First-principles data

1. KAgZn3S4 (space group Cm): DFT-PBEsol volume 21.1 Å³ per atom
2. Al3 Cu2 Mo1 (space group #123): DFT (r2SCAN) volume 13.7 Å³ per atom
3. ScInSe2 (space group P63/mmc), +1% biaxial strain in the (0001) plane: DFT (r2SCAN) volume 25.8 Å³ per atom
4. Ca1 La2 Zn1 (space group #99): DFT-PBEsol volume 30.0 Å³ per atom
5. In2Ga3NAs4 (space group R3m), +2% biaxial strain in the (0001) plane: PET-OMat-S (machine-learned potential) volume 24.0 Å³ per atom
6. Ba1 Mg3 Se4 (space group #194): SevenNet-0 (machine-learned potential) volume 24.4 Å³ per atom
7. Ag1 Au2 Zn1 (space group #123): DFT-PBEsol volume 16.1 Å³ per atom
8. PN2Cl5 (space group P1): HSE06+D3(BJ) volume 27.1 Å³ per atom
9. Ag1 Cu1 O6 V2 (space group #146): PBE0 (remark: doubtful: it relaxed to a cell whose proportions differ from the given one's by over 8%) volume 11.8 Å³ per atom
10. MgCd3S4 (space group P3m1): WC volume 24.5 Å³ per atom
11. ordered In<sub>0.125</sub>Ga<sub>0.875</sub>Se<sub>0.75</sub>S<sub>0.25</sub> (space group #156), uniaxially strained by -1% along [11-20]: HSE06+D3(BJ) volume 23.3 Å³ per atom
12. Al1 Pd2 Sr1 Ti1 (space group #119): MACE-MPA-0 (machine-learned potential) volume 20.7 Å³ per atom
13. SrSn3Te3Se (space group Amm2): hybrid DFT (HSE06) volume 32.5 Å³ per atom
14. Ag1 Al1 Cd1 Se3 (space group #8): DFT (r2SCAN) volume 26.0 Å³ per atom
15. GaAl5As6 (space group C222): DFT (LDA) volume 22.3 Å³ per atom
16. Pt2 S1 Se5 Ta1 (space group #156): r2SCAN+D3(BJ) volume 21.4 Å³ per atom